First-principles data

With HSE06, we obtain for the complex formed by substitutional oxygen on the phosphorus site and substitutional oxygen on the phosphorus site in zinc-blende InP (space group F-43m, #216) (charge +1, spin 1/2, about Cs symmetry, nucleus: P with 4 In at 2.56 to 2.57 Å, 6.65 Å from the atom with the most spin, mean of 2 alike) (remark: this charge is never the stable one; the isotropic part lacks core polarization) a principal ³¹P hyperfine value (smallest in size) of 9.98 MHz, a principal ³¹P hyperfine value (middle in size) of 10.2 MHz and a principal ³¹P hyperfine value (largest in size) of 21.3 MHz.

With HSE06, we obtain for Cd on Ga's site next to O on P's site in zinc-blende GaP (space group F-43m) (charge -1, spin 1/2, about C3v symmetry, nucleus: P with 4 Ga at 2.36 to 2.38 Å, 6.08 Å from the atom with the most spin, mean of 6 alike) (remark: this charge is never the stable one; probably depends on the cell's size; the isotropic part lacks core polarization) a principal ³¹P hyperfine value (smallest in size) of 53.8 MHz, a principal ³¹P hyperfine value (middle in size) of 55.2 MHz and a principal ³¹P hyperfine value (largest in size) of 59.7 MHz.